crystal, space group, method, remark, result
LaNRu2Si2, I4/mmm, r²SCAN, -, bulk modulus B0 183 GPa
Ga2LiMg, I4/mmm, r²SCAN+rVV10, -, formation energy from the elements -0.2 eV atom⁻¹
BInTi3, Pm-3m, r²SCAN, -, shear elastic modulus 101 GPa; elastic modulus (E) 241 GPa
(0 1 0) Ag2CdSSe3Sn surface, P1, r²SCAN+rVV10, perhaps lowered by a distortion, γ_surf 0.5 J m⁻²